| Formula | Space group | Method | Result | experimental value |
|---|---|---|---|---|
| Rb2BiMg3F12 | R-3m | HSE | calculated E_gap 1.43 eV | - |
| La2ScNi9 | R-3m | r²SCAN | G 46.5 GPa; Young's modulus E 125 GPa; Poisson's ratio σ 0.34; density ρ 8.19 g cm⁻³; modulus of hydrostatic compression 131 GPa; elastic anisotropy (universal index) 0.16 | - |
| Fe3(AsO4)2(O2)4 | P1 | r2SCAN+U | mean Bader effective charge Q_B of Fe 1.88 e; mean Bader effective charge Q_B of As 2.87 e; mean Bader effective charge Q_B of O -0.71 e | - |
| PbPd5Si | P4/mmm | r²SCAN | perceptual lightness L* 83; a* -2; yellowness (b*) 4; C* value in CIELAB color space 4 | - |
| ZnS (zinc monosulfide) | P3m1 | HSE | calculated E_gap 3.41 eV | ZnS (sphalerite, F-43m): band gap = 3.6 eV (at Γ) |
| K2Li2SnTe4 | Fmm2 | r2SCAN+rVV10 | E(VB) − E(VB−1) 0.10 eV | - |
| AlHfZr2 | P4/mmm | r²SCAN | DOS(E_F) 0.72 per eV per atom | - |
| Al3Ca2Pt4Zn | P-4m2 | r²SCAN | G 33.1 GPa; Young's modulus E 90.8 GPa; Poisson's ratio σ 0.37; density ρ 9.07 g cm⁻³; modulus of hydrostatic compression 117 GPa; elastic anisotropy (universal index) 0.45 | - |